{"formula": "Sc3IrGa5", "sg": "P-62m", "case": "(10-10) surface, 22.8-Å-thick slab", "xc": "HSE", "work function [eV]": 3.69}
{"formula": "Rh2O3(II)-type Fe2O3", "sg": "Pbcn", "case": "Mn substituting for Fe, 1 in 16", "xc": "r²SCAN", "remark": "doubtful: the result may have an error that comes from the set-up or the analysis", "average nearest-neighbor distance at the 6-coordinate dopant site [Å]": 1.938}
{"formula": "In6GaSb7", "sg": "P1", "xc": "r²SCAN", "lattice parameter a [Å]": 4.596, "cell length b [Å]": 10.27, "c [Å]": 11.25}
{"formula": "Co2Pt4Ni3", "sg": "C2/m", "xc": "MACE-MPA-0 (machine-learned potential)", "formation energy per atom [eV/atom]": -0.05}
{"formula": "LiAuP2", "sg": "Cc", "case": "neutral Au vacancy, simulation box of 32 atoms", "xc": "GGA-PBEsol", "mean outward relaxation of the nearest neighbours around the defect [Å]": -0.186, "greatest distance moved by any host atom [Å]": 0.296}
{"formula": "Ba3In4Ge2", "sg": "C2/m", "case": "neutral native In interstitial, 27-atom host supercell, chemical potentials taken from the elemental phases", "xc": "optB88-vdW", "remark": "doubtful: it includes the strain energy of another functional's geometry", "formation energy E_f [eV]": 1.48}
{"formula": "Pt6Pd4Si5", "sg": "C2", "case": "Co atom occupying a Pt lattice site (site 5 of 6), site fraction 1/12", "xc": "r²SCAN", "lattice parameter a [Å]": 5.591, "cell length b [Å]": 29.15, "c [Å]": 3.952, "average nearest-neighbor distance at the 4-coordinate dopant site [Å]": 2.341, "per-atom volume change ΔV/V_0 [%]": -1.283}
{"formula": "HfZr3GaSi", "sg": "C2", "xc": "PET-MAD-S 1.6 (machine-learned potential)", "formation energy per atom [eV/atom]": -0.67}
{"formula": "ZrP", "sg": "R3m", "case": "neutral P vacancy (site 1 of 2), simulation box of 28 atoms", "xc": "HSE", "near-Fermi-level density of states (DOS, window half-width ≈ 0.4 eV) [states/eV per atom]": 0.306}
{"formula": "ordered Zr0.25Ti0.75NiGe", "sg": "P-43m", "xc": "HSE", "theoretical VBM–CBM gap [eV]": 0.84}
{"formula": "CrIr3", "sg": "P63/mmc", "case": "neutral Cr vacancy, 24-atom cell", "xc": "r2SCAN+rVV10", "remark": "doubtful", "M_tot per cell [μ_B]": 4.427}
{"formula": "Ta4FeCo", "sg": "I422", "case": "(1 0 0) surface, 9.0-Å-thick slab", "xc": "r²SCAN", "average nearest-neighbor distance [Å]": 2.496, "distance between the top and bottom atomic planes of the slab [Å]": 7.585, "minimum atomic pair distance r_min [Å]": 2.399}
{"formula": "Zr4S5SeTe2", "sg": "Pm", "case": "Br substituting for S (site 5 of 5), 1 in 15", "xc": "optB88-vdW", "remark": "doubtful: it includes the strain energy of another functional's geometry", "substitutional energy [eV]": 0.07}
{"formula": "BSiPN4", "sg": "R3", "case": "neutral B vacancy, simulation box of 56 atoms", "xc": "HSE", "mean outward relaxation of the nearest neighbours around the defect [Å]": 0.116, "greatest distance moved by any host atom [Å]": 0.235}
{"formula": "PdNiAu6", "sg": "I4/mmm", "case": "(100) surface, 6.0 Å film", "xc": "HSE", "near-Fermi-level density of states (DOS, window half-width ≈ 0.2 eV) [states/eV per atom]": 0.282, "spin polarization ratio near the Fermi energy [%]": -0.03, "largest local spin magnetic moment μ_spin [μ_B]": 1.046}
{"formula": "Sr3PtPd8", "sg": "C2/m", "case": "neutral Sr vacancy (16-fold site), 36-atom host supercell, chemical potentials taken from the elemental phases", "xc": "MACE-MPA-0 (machine-learned potential)", "formation energy E_f [eV]": 2.99}